DFT results

PBE run on BiPb in P4/mmm, -3% biaxial strain in the (110) plane finished: D(E) averaged from about 0.2 eV below to about 0.2 eV above EF = 0.531 states/eV per atom, avg. Fermi velocity vF = 10.47 10⁵ m/s, ⟨σ∥⟩ (tension positive) = -0.563 GPa
LDA run on CeB6 in Pm-3m, +1% uniaxial strain along [111], other dimensions held (remark: doubtful) finished: D(E) averaged from about 0.2 eV below to about 0.2 eV above EF = 0.783 states/eV per atom, spin polarisation in the vicinity of the Fermi level = 63.01 %
PBE run on B2 GaCo in Pm-3m, +0.8% uniaxial strain along [111] finished: D(E) averaged from about 0.2 eV below to about 0.2 eV above EF = 0.629 states/eV per atom, avg. Fermi velocity vF = 2.510 10⁵ m/s, E_strain = 0.546 meV atom⁻¹, σ (uniaxial, tension positive) = 2.019 GPa
PBE run on MoHfCN in P3m1, -3% biaxial strain in the (0001) plane, other dimensions held finished: D(E) averaged from about 0.2 eV below to about 0.2 eV above EF = 0.333 states/eV per atom, avg. Fermi velocity vF = 3.746 10⁵ m/s
PBE run on Co3Ti3GeSi2 in P-6 finished: D(E) averaged from about 0.2 eV below to about 0.2 eV above EF = 0.805 states/eV per atom, spin polarisation in the vicinity of the Fermi level = 4.36 %, maximum site-projected spin moment = 0.118 μ_B
r2SCAN run on Pb3GeSn2 in Imm2, +3% biaxial strain in the (010) plane finished: D(E) averaged from about 0.2 eV below to about 0.2 eV above EF = 0.190 states/eV per atom, ⟨σ∥⟩ (tension positive) = 2.034 GPa
PBEsol run on GeSiP2 in Cm, +4.5% biaxial strain in the (010) plane finished: D(E) averaged from about 0.2 eV below to about 0.2 eV above EF = 0.215 states/eV per atom, avg. Fermi velocity vF = 11.88 10⁵ m/s, E_strain = 40.71 meV atom⁻¹, ⟨σ∥⟩ (tension positive) = 8.026 GPa
PBEsol run on GaBSb2 in R3m finished: D(E) averaged from about 0.2 eV below to about 0.2 eV above EF = 0.065 states/eV per atom